Computed values

According to r2SCAN+rVV10+SOC, AlAuCd2S4 (I-42m) has a hole mass (harmonic mean over directions) of 0.870 m_e.
According to optB88-vdW, Al3GaInP5 (Imm2) has a hole mass (harmonic mean over directions) of 0.300 m_e.
At the r2SCAN level, Sc2SeS2 (Fdd2) shows a hole mass (harmonic mean over directions) of 0.490 m_e, a shear modulus (Hill average) of 39.42 GPa, a Young's modulus (Hill average) of 96.39 GPa, a highest zone-centre vibration of the computed cell of 349.6 cm⁻¹, an energy of mixing from Sc2S3 and Sc2Se3 in the Fddd structure of 7.994 meV/atom and a Poisson's ratio (Hill average) of 0.223.
At the r2SCAN+D4 level, AcAlO4Sr (I4mm) (remark: doubtful) shows a hole mass (harmonic mean over directions) of 1.933 m_e.
At the PBEsol level, CaCd2Rb2Te4 (C2/m) shows a hole mass (harmonic mean over directions) of 0.442 m_e, a shear modulus (Hill average) of 11.68 GPa, a Young's modulus (Hill average) of 29.41 GPa, a Poisson's ratio (Hill average) of 0.259 and a longitudinal speed of sound in a polycrystal of 2.685 km/s.
At the LDA level, Ag2MgSe4Zr (I-42m) (remark: doubtful) shows a hole mass (harmonic mean over directions) of 1.743 m_e.
At the r2SCAN level, CsAu2Cl2I (P21/m) (remark: doubtful: two programs disagree under PBEsol) shows a hole mass (harmonic mean over directions) of 1.659 m_e.
At the PBEsol level, IrLiS2 (P-3m1) shows a hole mass (harmonic mean over directions) of 0.731 m_e, a shear modulus (Hill average) of 45.12 GPa, a Young's modulus (Hill average) of 113.9 GPa, an elastic constant C11 of 205.0 GPa and an elastic constant C12 of 67.90 GPa.
According to r2SCAN, Mg2PAs3 (Cmc21) has a hole mass (harmonic mean over directions) of 0.247 m_e.
At the PBEsol+SOC level, As3Ge2PZn2 (C2) shows a hole mass (harmonic mean over directions) of 0.074 m_e.
According to r2SCAN, BaCaMo2O8 (I-4) (remark: doubtful) has a hole mass (harmonic mean over directions) of 2.572 m_e.
At the r2SCAN level, Mg2Zn3S2Se3 (R3m) shows a hole mass (harmonic mean over directions) of 0.461 m_e.
At the PBEsol level, KRbSe (Pnma) shows a hole mass (harmonic mean over directions) of 1.424 m_e, a shear modulus (Hill average) of 8.94 GPa, a Young's modulus (Hill average) of 22.94 GPa, a highest zone-centre vibration of the computed cell of 146.5 cm⁻¹, a Poisson's ratio (Hill average) of 0.283 and a longitudinal speed of sound in a polycrystal of 3.033 km/s.
At the r2SCAN level, PbLa2TiO6 (R-3) (remark: doubtful) shows a hole mass (harmonic mean over directions) of 0.830 m_e.
According to WC, HgI6RhTl (P312) has a hole mass (harmonic mean over directions) of 0.698 m_e.
At the mBJ level, CsH2LiPd (I4mm) shows a hole mass (harmonic mean over directions) of 0.496 m_e.